Computed values

La3LuO6 (P3m1, No. 156) (+2.4% uniaxial strain along [0001]) was studied in HSE, where its calculated E_gap equals 5.3 eV.
Within HISS, Ir2RhCo2 (Cmcm) (remark: doubtful: the cell isn't fully relaxed) is found to have a net magnetic moment μ of 1.1 μ_B/atom.
Within HISS, Al6N5As (P31m, No. 157) is found to have a calculated minimum direct energy gap of 4.740 eV.
Within HSE, ordered Mg0.25Cd0.25Zn0.5Te0.25S0.75 (Cm, No. 8) is found to have a calculated E_gap of 2.2 eV.
ordered Sr0.5Ba0.5Al (Amm2, No. 38) was studied in LDA, where its enthalpy of formation equals -0.2 eV per atom.
Within GGA-PBEsol, TlAlS2 (C2/c, No. 15) is found to have a volume of 24 A^3/atom.
Within GGA-PBEsol, CaBe2P2 (P-3m1) is found to have a calculated E_gap of 0.6 eV.
CdO (I4/m, No. 87) was studied in CAM-B3LYP, where its calculated minimum direct energy gap equals 4.438 eV. When CdO (Fm-3m) is measured, the smallest direct gap is 2.26 eV (polycrystal, optical, degenerate n-type, annealed at 900 C, Burstein-shifted, photocurrent spectroscopy).